{"formula": "Ra3Mg2Sb4", "sg": "No. 12", "case": "Bi-on-Sb substitution (Bi_Sb) (3-fold site), substituted fraction x = 1/16", "xc": "HSE06", "calculated HOMO-LUMO energy gap ΔE_HL [eV]": 0.128}
{"formula": "Cs2ZrSe3", "sg": "No. 63", "case": "Nb-on-Zr substitution (Nb_Zr), substituted fraction x = 1/4", "xc": "PBEsol", "calculated HOMO-LUMO energy gap ΔE_HL [eV]": 0.055}
{"formula": "Rb2MgCdF6", "sg": "No. 123", "case": "O-on-F substitution (O_F) (next to 2 Cd), substituted fraction x = 1/18", "xc": "r2SCANh", "calculated HOMO-LUMO energy gap ΔE_HL [eV]": 2.740, "total magnetic moment per cell [μ_B]": 1, "maximum atom-resolved spin moment [μ_B]": 0.889}
{"formula": "RbGeVCl6", "sg": "No. 149", "xc": "HSEsol", "calculated HOMO-LUMO energy gap ΔE_HL [eV]": 1.553, "maximum atom-resolved spin moment [μ_B]": 1.865}
{"formula": "cubic perovskite CsSrF3", "case": "O-on-F substitution (O_F), substituted fraction x = 1/21", "xc": "r2SCAN+D4", "calculated HOMO-LUMO energy gap ΔE_HL [eV]": 2.007}
{"formula": "In3AlAs4", "sg": "I-42m", "case": "Te substituting for As, 1 in 16", "xc": "N12", "calculated HOMO-LUMO energy gap ΔE_HL [eV]": 0.000}
{"formula": "Mo4SSe6Te", "sg": "No. 156", "case": "neutral Te interstitial (Te_i), 48-site supercell", "xc": "HSE06+D3(BJ)", "remark": "doubtful: the cells may differ in a second way, such as a distortion that only some of them made, so their differences needn't come from the stated change", "calculated HOMO-LUMO energy gap ΔE_HL [eV]": 0.168}
{"formula": "Ta2Nb5N7", "sg": "No. 187", "xc": "SG4", "calculated HOMO-LUMO energy gap ΔE_HL [eV]": 0.000}
{"formula": "Sc2InGaN4", "sg": "No. 47", "case": "As-on-N substitution (As_N) (next to 2 Ga and 4 Sc), substituted fraction x = 1/16", "xc": "PBEsol", "calculated HOMO-LUMO energy gap ΔE_HL [eV]": 0.000}
{"formula": "Cu2InAlTe4", "sg": "I-4", "case": "Ge substituting for In, 1 in 5", "xc": "PBEsol", "calculated HOMO-LUMO energy gap ΔE_HL [eV]": 0.000}
{"formula": "Ga2Te5", "sg": "No. 87", "case": "Cr-on-Ga substitution (Cr_Ga), substituted fraction x = 1/8", "xc": "HSE06", "calculated HOMO-LUMO energy gap ΔE_HL [eV]": 0.836, "total magnetic moment per cell [μ_B]": 3, "maximum atom-resolved spin moment [μ_B]": 3.519}
{"formula": "Sr4Ti3O10", "sg": "I4/mmm", "case": "Y substituting for Sr (9-fold site), 25% Y", "xc": "r²SCAN", "calculated HOMO-LUMO energy gap ΔE_HL [eV]": 0.000}